Computed values

At the HSE06 on r2SCAN geometries level, an O atom (bonded to 3 In and 1 Ga; 2.90 Å from the defect) at an O vacancy holding one H (charge -1; as H on metal; the missing O was bonded to 1 In, 2 Ga and 1 Zn; nearest metals Ga at 1.8 Å, Ga at 2.1 Å, In at 2.3 Å, Zn at 2.4 Å and In at 3.7 Å) in amorphous-phase InGaZnO₄ (remark: such values missed their lab check; a learned potential made the glass; metals trap two of the electrons, and in HSE06 such forms are almost never as stable as charge +1) shows a C_Q(¹⁷O) of -3.80 MHz.